* Cu diffusion along the Σ11 (332)[1-10] symmetric tilt grain boundary in fcc Al: RPBE (remark: the same calculation in r2SCAN missed its lab check; may depend on the cell's width) copper interstitial or interstitialcy migration barrier in the [11-3] direction 1.21 eV